Computed values

According to DFT-PBE, RuSeS in #198 has a mean atomic volume of 16.5 Å³ per atom.

At the DFT-r2SCAN level, MgMn2As2 in #8 shows a mean atomic volume of 20.1 Å³ per atom.

At the DFT-r2SCAN level, Rb2WAs2 in #72 shows a mean atomic volume of 33.1 Å³ per atom.

At the r2SCAN+rVV10 level, RbLiMn2P2 in P4/nmm shows a mean atomic volume of 20.1 Å³ per atom.